P on S's site in 3R-MoS2 in R3m (on the 3a site with 3 Mo neighbours at a mean 2.40 Å) was studied in DD-RSH-CAM (remark: may be too deep; this method missed its lab check), where its transition level above valence band (0/-1) equals 0.14 eV and its transition level below conduction band (0/-1) equals 1.24 eV.

Within HSE06, B on C's site next to B on C's site in 4H-SiC in P63mc (in its lowest form at each charge) (remark: not checked against measurements) is found to have a transition level above valence band (0/-1) of 1.15 eV, a pressure coefficient of the transition level's height above the valence band (0/-1) of 7 meV/GPa and a pressure coefficient of the transition level's depth below the conduction band (0/-1) of -5 meV/GPa.

Within r2SCAN with HSE06 band edges, molybdenum incorporated on the barium sublattice (MoBa) in tetragonal TiBaO₃ in P4mm (remark: the perfect host is probably unstable at 0 K; less sure for a partly filled d or f shell; a charge may not be stable; the host's gap is unsure) is found to have a transition level above valence band (+4/+3) of 1.91 eV, a transition level below conduction band (+4/+3) of 1.40 eV, a transition level above valence band (+3/+2) of 2.00 eV and a transition level below conduction band (+3/+2) of 1.31 eV.

Within DD-RSH-CAM, Ta on Ge's site in alpha-quartz GeO2 in P3121 (remark: spin-orbit coupling matters here, and is left out; less sure for a partly filled d or f shell; the host's gap may be too wide; this method missed its lab check) is found to have a transition level above valence band (+1/-1) of 6.88 eV and a transition level below conduction band (+1/-1) of 1.79 eV.

Phosphorus incorporated on the oxygen sublattice (PO) in α-Al₂O₃ in R3̄c (net magnetization 0 μB (q = +3), 1 μB (q = +2), metastable geometry for q = +2) was studied in HSE06 (remark: it has rearranged away from the named sites; one charge is never the lowest (negative U)), where its transition level above valence band (+3/+2) equals 4.64 eV and its transition level below conduction band (+3/+2) equals 3.47 eV.

Within HSE06, a nitrogen substitutional neighboring a silicon substitutional (NGe–SiGe) in Ge-I (spin-polarized, total moment 0 μB at charge state +1 and 1 μB at charge state 0) is found to have a transition level above valence band (+1/0) of 0.12 eV and a transition level below conduction band (+1/0) of 0.68 eV.

interstitial vanadium inside the layer in free-standing monolayer 2H-WS2 was studied in r2SCAN+rVV10+SOC (remark: the same atoms are lower as another defect; such values missed their lab check), where its transition level above valence band (+1/0) equals -0.02 eV, its transition level below conduction band (+1/0) equals 1.74 eV, its transition level relative to the vacuum level (+1/0) equals -5.75 eV, its transition level above valence band (0/-1) equals 0.95 eV, its transition level below conduction band (0/-1) equals 0.76 eV and its transition level relative to the vacuum level (0/-1) equals -4.77 eV.

Within DD-RSH-CAM, tin incorporated on the hafnium sublattice (SnHf) in HfO₂ in P4₂/nmc is found to have a transition level above valence band (0/-2) of 5.09 eV and a transition level below conduction band (0/-2) of 2.23 eV.

Within HSE06, interstitial Cu in B-Nb2O5 in C2/c (remark: a lower state may be missing; a less sure level; less sure for a partly filled d or f shell; the host's gap is unsure; this method missed its lab check) is found to have a transition level above valence band (+3/+2) of 1.00 eV, a transition level below conduction band (+3/+2) of 3.17 eV, a transition level above valence band (+2/+1) of 2.59 eV and a transition level below conduction band (+2/+1) of 1.58 eV.

Within DD-PBE0 on r2SCAN geometries, an Cu atom dissolved interstitially in amorphous HfAl₂O₅ (mean of per-cell minimum-energy sites) (remark: not checked against measurements; a learned potential made the glass) is found to have a transition level above valence band (+2/+1) of 2.99 eV.

An argon interstitial defect (Arᵢ) in rutile TiO₂ in P4₂/mnm was studied in r2SCAN with HSE06 band edges (remark: the carriers may be the host's own; a lower state may be missing; the guest may have taken a host atom's site; the host's gap is unsure; the carriers probably lie mostly on the host's atoms), where its transition level above valence band (+2/0) equals 1.69 eV and its transition level below conduction band (+2/0) equals 1.68 eV.

Within G0W0@r2SCAN + r2SCAN+rVV10 relaxation energies, a molybdenum interstitial defect (Moᵢ) in zincblende GaSb in F4̄3m (remark: an unsure finite-size correction; a lower state may be missing; spin-orbit coupling matters here, and is left out; less sure for a partly filled d or f shell; not converged with the cell's size; not checked against measurements) is found to have a transition level above valence band (+1/0) of 0.39 eV.

Vanadium incorporated on the aluminum sublattice in Al₇BN₈ in Cm (alloy with ordered site occupancy, 4b crystallographic site with 4 adjacent nitrogen atoms, 1.90 Å away on average) was studied in HSE06 (remark: less sure for a partly filled d or f shell; the host's gap may be too narrow; this method missed its lab check), where its transition level above valence band (+2/+1) equals 1.91 eV, its transition level below conduction band (+2/+1) equals 3.14 eV, its transition level above valence band (+1/0) equals 2.26 eV, its transition level below conduction band (+1/0) equals 2.79 eV, its transition level above valence band (0/-1) equals 4.13 eV and its transition level below conduction band (0/-1) equals 0.92 eV.

Within HSE06, gallium incorporated on the hafnium sublattice neighboring an oxygen vacancy (GaHf–VO) in ZrHfO₄ in Pc (ordered alloy, lowest-energy configuration for each charge state) (remark: its two charges lie on unlike sites or axes; not checked against measurements) is found to have a transition level above valence band (+1/-1) of 3.75 eV, a pressure coefficient of the transition level's height above the valence band (+1/-1) of 14 meV/GPa and a pressure coefficient of the transition level's depth below the conduction band (+1/-1) of -3 meV/GPa.

A copper interstitial defect (Cuᵢ) in tetragonal rutile SnO₂ was studied in r2SCAN with HSE06 band edges (remark: a lower state may be missing; less sure for a partly filled d or f shell; the host's gap may be too narrow), where its transition level above valence band (+2/+1) equals 2.21 eV and its transition level below conduction band (+2/+1) equals 0.64 eV.

adsorbed O atom (O_ad) on free-standing monolayer 1T-ZrS₂ was studied in rev-vdW-DF2 (remark: the same atoms are lower as another defect; such values missed their lab check), where its transition level above valence band (0/-2) equals 1.40 eV, its transition level below conduction band (0/-2) equals -0.27 eV and its transition level relative to the vacuum level (0/-2) equals -5.19 eV.

Within HSE06, Fe on W's site beside an adatom of H in free-standing monolayer 2H-WSe2 (remark: the same atoms are lower as another defect; such values missed their lab check) is found to have a transition level above valence band (+1/0) of 0.39 eV, a transition level below conduction band (+1/0) of 1.68 eV, a transition level relative to the vacuum level (+1/0) of -5.08 eV, a transition level above valence band (0/-1) of 1.19 eV, a transition level below conduction band (0/-1) of 0.88 eV and a transition level relative to the vacuum level (0/-1) of -4.28 eV.

Measurements on C (diamond, Fd-3m) find a defect level above the valence band of 3 eV (for Ni, substitutional Ni, 0/- transition (acceptor), photo-EPR). A nickel substitutional (NiC) in C in Fd3̄m (spin-polarized, total moment 2 μB at charge state 0 and 3 μB at charge state -1) was studied in DD-r2SCAN (remark: the spin is unsure), where its transition level above valence band (0/-1) equals 2.64 eV and its transition level below conduction band (0/-1) equals 2.94 eV.

Within r2SCAN, mercury incorporated on the indium sublattice (HgIn) in bixbyite In₂O₃ in Ia3̄ (ground-state configuration in each charge state) (remark: not checked against measurements) is found to have a transition level above valence band (+1/0) of 0.37 eV, a pressure coefficient of the transition level's height above the valence band (+1/0) of 5 meV/GPa and a pressure coefficient of the transition level's depth below the conduction band (+1/0) of 29 meV/GPa.

Ge on Ga's site next to a vacancy of N in wurtzite GaN in P63mc (in its lowest form at each charge) was studied in r2SCAN (remark: not checked against measurements), where its transition level above valence band (+1/0) equals 1.93 eV, its pressure coefficient of the transition level's height above the valence band (+1/0) equals -3 meV/GPa and its pressure coefficient of the transition level's depth below the conduction band (+1/0) equals 38 meV/GPa.

Within r2SCAN with HSE06 band edges, Cl on O's site in ZrSiO4 in I41/amd (remark: the host's gap may be too narrow; the carriers probably lie mostly on the host's atoms; this method missed its lab check) is found to have a transition level above valence band (+1/-1) of 5.00 eV and a transition level below conduction band (+1/-1) of 1.45 eV.

Within HSE06, osmium incorporated on the zirconium sublattice (OsZr) in monoclinic ZrO₂ in P2₁/c (spin-polarized, total moment 2 μB at charge state +2 and 3 μB at charge state +1) is found to have a transition level above valence band (+2/+1) of 1.37 eV and a transition level below conduction band (+2/+1) of 3.92 eV.

Within HSE06, Tc on Si's site in zinc-blende SiGe in F-43m (an ordered alloy, net spin 2 μB at charge +1 and 1 μB at charge 0) is found to have a transition level above valence band (+1/0) of 0.03 eV and a transition level below conduction band (+1/0) of 1.06 eV.

A hydrogen interstitial defect neighboring an oxygen interstitial defect (Hᵢ–Oᵢ) in β-Si₃N₄ in P6₃/m (net magnetization 1 μB (q = -2), 0 μB (q = -3), metastable geometry for q = -2) was studied in HISS (remark: one charge is never the lowest (negative U); the pair isn't bound at some charges; this method missed its lab check), where its transition level above valence band (-2/-3) equals 3.16 eV and its transition level below conduction band (-2/-3) equals 3.47 eV.

A platinum interstitial defect (Ptᵢ) in periclase (MgO) was studied in DD-RSH-CAM (remark: a lower state may be missing; the guest may have taken a host atom's site; spin-orbit coupling matters here, and is left out; less sure for a partly filled d or f shell; the host's gap may be too wide; this method missed its lab check), where its transition level above valence band (+4/+2) equals 1.96 eV and its transition level below conduction band (+4/+2) equals 6.57 eV.

A boron interstitial defect (Bᵢ) in Si₂CN₄ in Aea2 was studied in r2SCAN with HSE06 band edges (remark: a lower state may be missing; an unsure finite-size correction; the carriers may be the host's own; a charge may not be stable; the host's gap may be too narrow), where its transition level above valence band (-2/-3) equals 4.94 eV and its transition level below conduction band (-2/-3) equals 0.83 eV.

A vacancy of B in cubic BAs in F-43m (net spin 1 μB at charge -2 and 0 μB at charge -3) was studied in DD-r2SCAN, where its transition level above valence band (-2/-3) equals 1.54 eV and its transition level below conduction band (-2/-3) equals 0.34 eV.

Within DD-RSH-CAM, a thallium substitutional (TlSi) in diamond cubic Si in Fd3̄m (remark: spin-orbit coupling matters here, and is left out; may be too deep; a charge may not be stable; a less sure level; this method missed its lab check) is found to have a transition level above valence band (+1/0) of 0.23 eV and a transition level below conduction band (+1/0) of 0.85 eV.

Within HSE06, oxygen incorporated on the nitrogen sublattice (ON) in wurtzite AlN in P6₃mc (ground-state configuration in each charge state) (remark: not checked against measurements) is found to have a transition level above valence band (+1/-1) of 5.15 eV, a pressure coefficient of the transition level's height above the valence band (+1/-1) of 19 meV/GPa and a pressure coefficient of the transition level's depth below the conduction band (+1/-1) of 25 meV/GPa.

Within HSE06, an oxygen divacancy (VO–VO) in monoclinic Ga₂O₃ (3-fold Ga-coordinated O site (mean distance 1.91 Å) and 4-fold Ga-coordinated O site (mean distance 2.01 Å), total magnetic moment 1 μB for q = +3 and 0 μB for q = +2, metastable configuration for q = +2) (remark: one charge is never the lowest (negative U); the pair isn't bound at some charges) is found to have a transition level above valence band (+3/+2) of 1.70 eV and a transition level below conduction band (+3/+2) of 2.51 eV.

Sb on Al's site in InAl7N8 in Cm (an ordered alloy, on the 2a site with 4 N neighbours at a mean 1.91 Å) was studied in HSE06 (remark: a charge may not be stable; the host's gap may be too narrow), where its transition level above valence band (+2/+1) equals 2.76 eV, its transition level below conduction band (+2/+1) equals 1.79 eV, its transition level above valence band (+1/0) equals 2.83 eV and its transition level below conduction band (+1/0) equals 1.72 eV.

Within r2SCAN+rVV10 with HSE06 band edges, a carbon interstitial defect (Cᵢ) in hexagonal CdS (remark: a lower state may be missing; a charge may not be stable; an unsure finite-size correction) is found to have a transition level above valence band (+4/+3) of 0.16 eV and a transition level below conduction band (+4/+3) of 2.07 eV.